r²SCAN predicts that RuGe (ruthenium germanide) (Pnma, no. 62) (in the NiGe lattice) has a mean distance to the nearest neighbour of 2.401 Å and a mean distance from the Ru site to its 10 nearest neighbours of 2.565 Å.